formula  space group  case  functional  remark  result  experiment
gas-phase dissociative electron attachment e⁻ + AlMe3(NH3) → AlMe2(NH3)⁻ + CH3  -  -  r²SCAN-D4//ωB97X-D3(BJ)  not checked against measurements  thermochemical threshold energy at 0 K 3.20 eV  -
amorphous indium gallium zinc oxide with an atomic ratio of In:Ga:Zn = 1:3:2  -  Zn atom (bonded to 4 O; 3.16 Å from the defect) at an O vacancy holding two H (charge 0; as two H on metals; the missing O was bonded to 2 Ga and 1 Zn; nearest metals Ga at 1.9 Å, Ga at 2.0 Å, Zn at 2.2 Å, Ga at 3.1 Å and Ga at 3.2 Å)  DFT (r2SCAN)  not checked against measurements; a learned potential made the glass; with the core hole its sign may differ  initial-state Zn 1s binding-energy shift (relative to its element's mean in the defect-free film) 0.13 eV; initial-state Zn 1s binding-energy shift (relative to the same atom without the defect) -0.10 eV  -
hcp magnesium metal  -  -  DFT (r2SCAN)  not checked against measurements  electron-phonon coupling constant λ 0.230; transport electron-phonon coupling constant λ_tr (along a) 0.201; transport electron-phonon coupling constant λ_tr (along c) 0.199; logarithmic average phonon energy ω_log 20.8 meV  electron–phonon coupling constant = 0.29 (hcp, tunnelling, proximity tunnel effect)
C in place of N at the 180° domain wall on (21-30) in wurtzite AlN  -  an IDB* with a kink every 2½ cells, whose step moves those kinks, at +2% biaxial strain across the polar axis, charge -1, one defect per 82 Å² of wall  r²SCAN on r²SCAN+rVV10 geometries  not checked against measurements; uncorrected for its images' field, which can attract the wall  binding energy to the wall (positive if they attract) 0.013 eV; size of its energy difference between the two domains 0.000 eV  -
SiH(NMe2)3 adsorbed on bare CoSi2(111), ending in a Si-Co-Si trilayer  -  coverage 0.91 per nm², intact  r²SCAN+rVV10  at best metastable, as a reacted form is lower in r2SCAN+rVV10  shortest bond from adsorbate N to surface Si 2.08 Å; largest change in Si-N bond length on adsorption 0.099 Å; largest change in C-N bond length on adsorption 0.056 Å; largest change in Si-H bond length on adsorption -0.028 Å  -
the reaction PtCl2(CO)2(g) + 2/3 Si3H8(g) → PtSi(s) + SiCl2(g) + 2 CO(g) + 8/3 H2(g)  -  -  CCSD(T) with measured sublimation enthalpies and rev-vdW-DF2's formation energy of the solid  -  reaction enthalpy at 298 K -1.59 eV  -
Li-Sc co-doped wurtzite ZnO with 16.7% Li and 16.7% Sc on the cation sites  -  stress-free, one quasi-random Zn32Li8Sc8O48 cell  DFT-LDA  not checked against measurements  static permittivity perpendicular to c (at fixed strain) 9.27; static permittivity along c (at fixed strain) 13.80  -
underdense amorphous InGaZnO₄ of density 5.53 g/cm³  -  In atom (neighbours O at 2.09, 2.13, 2.18, 2.18, 2.19 and 2.19 Å; nearest metal Zn at 2.96 Å; 4.18 Å from the defect) at interstitial H (charge 0; as H on metal; nearest metals Zn at 1.7 Å, Zn at 1.8 Å, Ga at 2.6 Å, Ga at 3.3 Å and Zn at 3.3 Å)  DFT (r2SCAN)  a learned potential made the glass; this form is never the stable one in HSE06  net s spin on the atom (in its PAW sphere) -0.003 electrons; net p spin on the atom (in its PAW sphere) 0.002 electrons; net d spin on the atom (in its PAW sphere) 0.005 electrons  -
amorphous Al₂O₃ film surface with an areal OH density of 7.2/nm²  -  reaction O-H* + MoO2Cl2 → O-MoO2Cl* + HCl at a full inhibitor layer of CF3COOH (bound by CF3COOH + OH* → C2O2F3* + H2O; 3.6 per nm²), less one molecule per cell,, 1.11 nm² cell  r²SCAN+rVV10  not checked against measurements; one patch of a glass that a learned potential made; the slab has a lower form  transition-state energy (relative to the separated reactants) -0.31 eV; activation barrier (from the adsorbed state) 0.89 eV; reaction energy (from the separated reactants to the adsorbed products) -0.65 eV; reaction energy (from the separated reactants to the separated products) -0.22 eV  -
Ru(0001)/Ti(0001) coincidence interface with a solute Mo atom  -  one solute atom per 1.01 nm², matched at 16:13 surface cells, rotated by 13.9°, Ti strained by 2.2% and 2.2%  RPBE  the same calculation in r2SCAN missed its lab check; an idealized interface, with no sites tried inside the Ti; the conductor would break within itself first  Rice-Wang change in the work of separation per solute atom (negative if embrittling) (solute on the Ru fracture surface) -0.30 eV  -
half-Heusler MgPdSb  -  -  TASK  not checked against measurements  ballistic conductance per area (across the (001) plane) 0.648 ×10¹⁵ S/m²; ballistic conductance per area (across the (110) plane) 0.639 ×10¹⁵ S/m²; ballistic conductance per area (across the (111) plane) 0.672 ×10¹⁵ S/m²; ballistic conductance per area (mean over all planes) 0.654 ×10¹⁵ S/m²  -
hexagonal YAuSi (yttrium gold silicide)  P6₃/mmc  r2SCAN structure  PBEsol + Boltzmann transport with a constant mean free path  the same calculation in r2SCAN missed its lab check; the mean Hall coefficient's sign depends on the scattering that is assumed  ordinary weak-field Hall coefficient at 295 K (negative if electron-like) (field along a) -4.58 ×10⁻¹⁰ m³/C; ordinary weak-field Hall coefficient at 295 K (negative if electron-like) (field along c) 4.70 ×10⁻¹⁰ m³/C; ordinary weak-field Hall coefficient at 295 K (negative if electron-like) (averaged over directions) -1.49 ×10⁻¹⁰ m³/C  -
O vacancy in a stack of orthorhombic Hf0.5Zr0.5O2 between TiN(111) electrodes  -  8.6 Å from the electrode's outer plane at interface 2, in the orthorhombic Hf0.5Zr0.5O2, at a site bonded to 2 Hf + 1 Zr, 6.3×10¹³ per cm²  LAK  one site in one model; far spins add noise; not checked against measurements  formation energy at the electrode's Fermi level (against O2 molecules) 6.60 eV; scavenging energy to move this site's O into the electrode (negative if favourable) (between the electrode's inner atoms) 8.10 eV; scavenging energy to move this site's O into the electrode (negative if favourable) (in a vacancy of N that the electrode already has) 1.84 eV; energy to move this site's O to the nearer interface (negative if favourable) 0.81 eV  -
4H-SiC  P63mc  Be on Si's site, on the hexagonal site of Si, net spin 1 μB at charge -1 and 0 μB at charge -2  hybrid DFT (HSE06)  such values missed their lab check  emission width at 0 K (electron capture at charge -1) 0.53 eV  -
beta-Si3N4  P63/m  Cr on Si's site, charge 0, spin 1, about Cs symmetry, nucleus: N with 2 Si at 1.73 Å and 1 Cr at 1.83 Å, 1.83 Å from the atom with the most spin  hybrid DFT (HSE06)  -  principal ¹⁴N hyperfine value (smallest in size) -4.76 MHz; principal ¹⁴N hyperfine value (middle in size) -5.67 MHz; principal ¹⁴N hyperfine value (largest in size) -6.93 MHz; core-polarization part of the isotropic ¹⁴N hyperfine coupling 0.08 MHz  -
Ga dangling bond (backed by three N) with added F near the interface of Al2SiO5 on GaN(0001)  -  0.8 Å into the GaN from interface 1, the Ga face, (0001), of GaN against Al2SiO5  DFT (r2SCAN)  one site in one model; the site was built around H, so may be tight; a lower structure may be missing; the passivant also bonds to other atoms; not checked against measurements  passivation reaction energy (negative if exothermic) exchanging atoms with F2 molecules (Fermi level at mid-gap of GaN) -3.65 eV; passivation reaction energy (negative if exothermic) from HF, releasing 1/2 H2 (Fermi level at mid-gap of GaN) -0.83 eV  -
porous OSG (SiCOH) network of composition Si₂₇C₁₈O₄₅H₅₄ with three Si atoms for every two methyl groups  -  one He atom, at one cell's bottleneck, centred 2.62 Å from the nearest atom of the undisturbed glass, closest contact He to H 2.72 Å  rev-vdW-DF2 on r²SCAN+rVV10 geometries  not checked against measurements; the glass is a bond-switching model  barrier to permeation (highest point of the easiest path through the glass, relative to the free gas) -0.03 eV; barrier to diffusion (highest point of the easiest path through the glass, relative to the lowest site) 0.01 eV  -
α-beryllia  -  B at the Be position (B_Be), charge +1, no free-carrier scattering, 1e20 defects/cm³  PBEsol (partly with r²SCAN force constants) + T-matrix and Boltzmann transport  the same calculation in r2SCAN missed its lab check on dopants that give free carriers; the defect's scattering is probably a little low  mean phonon-defect scattering rate (3 THz) 0.044 ns⁻¹; mean phonon-defect scattering rate (4 THz) 0.18 ns⁻¹; mean phonon-defect scattering rate (6 THz) 1.4 ns⁻¹; mean phonon-defect scattering rate (8 THz) 6.3 ns⁻¹; mean phonon-defect scattering rate (12 THz) 44 ns⁻¹; mean phonon-defect scattering rate (16 THz) 88 ns⁻¹  -
gaseous MgCp2  -  -  PBE0-D3(BJ)  -  Mg-C distance (centre to ligand) 2.323 Å; intrinsic atomic orbital charge on the central Mg 1.79 e; Bader charge on the central Mg 1.71 e  -
otherwise H-covered Si(110)  -  band of the umbrella of CH3 bonded to Si (one mode per cell) at the reacting site after the step SiH3CH3(g) → SiH2CH3* + H* (at two bonded surface atoms (bare Si and bare Si)), 1.3 nm² cell  rev-vdW-DF2  not checked against measurements; the product may have lower forms  infrared intensity (per cell, field normal to the surface) 2.4 km/mol  -
free-standing (100) slab of monoclinic (P21/c) ZrO₂ with 6 cation layers  -  1×2 cell, bare  r²SCAN on r²SCAN+rVV10 geometries  not checked against measurements  surface energy (mean of both faces) 1.7 J/m²; energy relative to the bulk monoclinic (P21/c) phase 498.8 meV per cation; magnitude of the difference between its faces' vacuum levels 0.00 eV  -
gas-phase reaction BCl₃ + H₂O₂ → BCl₂OOH + HCl  -  -  ωB97M-V//ωB97X-D3(BJ)  -  reaction enthalpy at 298 K -49.2 kJ/mol; Gibbs energy of reaction at 100 °C and 1 bar -46.8 kJ/mol; Gibbs energy of reaction at 200 °C and 1 bar -46.3 kJ/mol; Gibbs energy of reaction at 300 °C and 1 bar -45.9 kJ/mol; Gibbs energy of reaction at 400 °C and 1 bar -45.6 kJ/mol  -
amorphous silicon oxycarbide with 9% C and no H (modelled as Si42C10O64)  -  one NH3 molecule, at one cell's lowest site, centred 2.38 Å from the nearest atom of the undisturbed glass, closest contact N to Si 1.97 Å  PBE0-D3(BJ) on r²SCAN+rVV10 geometries  not checked against measurements; the glass is a bond-switching model; for the intact gas, which may also react with the glass  solution energy (from the free gas, negative if bound) -1.27 eV  -
Pd2Al3  P-3m1  jump of one host Pd atom into a neighboring Pd vacancy, 4.3 Å jump with fractional vector 0.33, 0.67, 0.69  DFT (PBEsol)  not checked against measurements; the jump passes through an intermediate minimum  energy barrier 2.05 eV  -